Computed values

At the MACE-MPA-0 (machine-learned potential) level, CuNiV2 (space group P4/mmm) shows an elastic stiffness c44 of 106.8 GPa, a Poisson's ratio ν_H in the Hill approximation of 0.343, a longitudinal sound velocity v_l (polycrystalline) of 5.529 km/s, a transverse acoustic velocity v_T in polycrystalline form of 2.700 km/s and a θ_D from the mean sound velocity of 389.3 K.
According to r²SCAN, a neutral Al-on-Hf antisite in Al4HfZr2C6 (space group R-3m) (52-atom cell) has a density of states N(E) averaged over approximately E_F ± 0.4 eV of 0.175 states/eV per atom.
According to PET-MAD-S 1.6 (machine-learned potential), a neutral Ge vacancy (site 1 of 2) in Si4CGe3 (space group Pmm2) (32-atom cell, from the pure elements) has an energy of formation of 2.3 eV.
At the r²SCAN+SOC level, ordered MgHf0.5Zr1.5In (space group Fmmm) shows a density of states N(E) averaged over approximately E_F ± 0.4 eV of 0.771 states/eV per atom.
According to r²SCAN, a neutral P vacancy in zinc-blende InP (space group F-43m) (32-atom cell) has a mean radial displacement of the defect's first coordination shell (positive outward) of -0.220 angstrom and a max. displacement of host atoms of 0.220 angstrom.
At the optB88-vdW level, a thin (100)-oriented layer of Ga2OSc4 (slab thickness of about 8 Å, indexed in the ordered cell, Sc atoms nearest the surface replaced with Lu) shows an E_vac − E_F of 2.8 eV.
At the r²SCAN+SOC level, a neutral vacancy on the Sr sublattice in AuGa2RhSr (space group P4/nmm) (30-atom supercell) shows a density of states N(E) averaged over approximately E_F ± 0.4 eV of 0.397 states/eV per atom.
At the GGA-PBEsol level, In substituting for Zn in Ni2RhSc4Zn (space group R-3m) (substitution level 1/4) shows a density of states N(E) averaged over approximately E_F ± 0.4 eV of 0.684 states/eV per atom.
At the HSE level, the (010) surface of Ga3Al2PAs4 (space group Cm) (8.0 Å film) shows a calculated energy band gap of 1.8 eV.
At the HSE level, Bi substituting for As (6-fold site) in As2SeZn4 (space group Cmcm) (substitution level 1/8) (remark: doubtful: it includes the strain energy of another functional's geometry) shows a substitution energy of 1.1 eV.
According to HSE, Hf substituting for Sn in Ca2O4Sn (space group Pbam) (substitution level 1/4) has a calculated width of the largest electronic gap close to E_F of 4.586 eV and a calculated gap between the highest occupied and lowest unoccupied levels of 4.586 eV. In experiments on undoped Ca2O4Sn (Pbam), the band gap is 5.05 eV.
According to r²SCAN+D3(BJ), the (100) surface of Hf5RhSb2 (space group I4/mcm) (10.9 Å film) has a calculated energy band gap of 0.0 eV.
According to r²SCAN, CoIrMnPb (space group Imm2) has a volume of 16 Å³ per atom.
According to GGA-PBEsol, Fe substituting for Cu (next to 3 Ca and 6 Mg) in CaCuMg (space group P31m) (substitution level 1/18) has a density of states N(E) averaged over approximately E_F ± 0.4 eV of 0.639 states/eV per atom, a DOS spin polarization near E_F of -5.70 %, a total spin moment m_s of the cell of 1.644 Bohr magnetons and a highest spin moment of any atom of 2.245 Bohr magnetons.
According to HSE, the (101) surface of ordered Ba0.8Sr0.2Zn (space group P4/mmm) (d_slab = 11.6 Å) has an E_vac − E_F of 2.8 eV.
At the WC level, Ge2Ir3Sc3Si (space group P31m) shows a density of states N(E) averaged over approximately E_F ± 0.4 eV of 0.346 states/eV per atom.
At the r²SCAN level, Sb substituting for N (site 2 of 6) in ordered In0.5Al0.5N (space group Cm) (substitution level 1/16) shows a lattice parameter a of 10.90 angstrom, a b of 6.746 angstrom, a lattice parameter c of 8.036 angstrom, an average distance from the dopant site to its 4 nearest neighbors of 2.469 angstrom and a relative change in mean atomic volume of 6.863 %.
At the GGA-PBEsol level, Ni substituting for Ge in GeSc3Te2 (space group C2/c) (substitution level 1/6) shows a density of states N(E) averaged over approximately E_F ± 0.4 eV of 0.427 states/eV per atom.
According to MACE-MPA-0 (machine-learned potential), Au substituting for Ni in Mn2Rh9Ni (space group P4/mmm) (1 in 4) has a substitution energy of 0.6 eV.
According to PET-OMAD-S (machine-learned potential), Pb6Se5Te (space group P-3m1) has a bulk elastic modulus of 46 GPa.
According to HSE, a sheet of ScSbSe2Te (remark: doubtful) has an ionization potential of 5.1 eV.
At the MACE-MPA-0 (machine-learned potential) level, a neutral Ni interstitial in MoNiP2Sr (space group I-4m2) (25-atom supercell, elemental reference states) shows an energy of formation of 0.5 eV.
At the GGA-PBEsol level, As3In7P4 (space group Cm) shows a G_H of 29.68 GPa, a Hill-averaged Young's modulus of 76.77 GPa, a Poisson's ratio ν_H in the Hill approximation of 0.293 and a Vickers hardness (empirical model) of 4.482 GPa.
According to HSE, a neutral vacancy on the Pb sublattice (next to 2 S and 4 Se) in ordered PbS0.4Se0.6 (space group Immm) (30-atom supercell) has a calculated width of the largest electronic gap close to E_F of 1.035 eV and a calculated gap between the highest occupied and lowest unoccupied levels of 0.000 eV.
According to GGA-PBEsol, FGeSr (space group R-3m) has a bulk elastic modulus of 60 GPa.
According to PET-OMAD-S (machine-learned potential), RuSbS (space group P21) has a G_H of 79.61 GPa, a Hill-averaged Young's modulus of 199.7 GPa, a frequency of the highest optical mode at Γ in the computed cell of 402.9 cm⁻¹, a Poisson's ratio ν_H in the Hill approximation of 0.254, a longitudinal sound velocity v_l (polycrystalline) of 5.563 km/s and a transverse acoustic velocity v_T in polycrystalline form of 3.192 km/s.
According to r²SCAN+rVV10, Pt substituting for Ru (next to 5 Ni, 3 Ru and 6 Si) in NiRuSi (space group P3m1) (doped with 8.33% platinum) has a density of states N(E) averaged over approximately E_F ± 0.4 eV of 0.556 states/eV per atom.
At the r²SCAN level, GaW3 (space group Pm-3n) shows a calculated energy band gap of 0.0 eV.
According to rev-vdW-DF2, a neutral vacancy on the Sb sublattice (site 3 of 4) in a sheet of ordered Sb2S0.5Te2.5 (20-atom supercell) (remark: doubtful: the moment doesn't fit the electron count, so bands are partly filled on this k-mesh) has a total spin moment m_s of the cell of 1.15 Bohr magnetons and a highest spin moment of any atom of 0.180 Bohr magnetons.
At the r²SCANh level, Ba2BiO6Os (space group R-3) (remark: not the ground state) shows a calculated width of the largest electronic gap close to E_F of 1.994 eV, a calculated gap between the highest occupied and lowest unoccupied levels of 1.994 eV and a highest spin moment of any atom of 1.671 Bohr magnetons.
According to r²SCAN, the (110) surface of AlPt5 (space group P4/mmm) (d_slab = 7.9 Å) has a mean nearest-neighbor separation of 2.626 angstrom, a vertical distance between the film's topmost and bottommost nuclei of 6.351 angstrom and a shortest interatomic contact of 2.500 angstrom.
According to HSE, the (101) surface of CuOSSc (space group P4/nmm) (d_slab = 6.6 Å) (remark: doubtful: it includes the strain energy of another functional's geometry) has a surface energy γ of 0.3 J/m².